Simulation summary

At the DFT (PBE) level, a neutral S vacancy in a sheet of SnS2 (36-atom cell) shows a geometric thickness (center to center of the outermost atoms) of 3.374 Å, an average outward displacement of the defect's nearest neighbors of 0.113 Å and a maximum host-atom displacement Δr_max of 0.588 Å.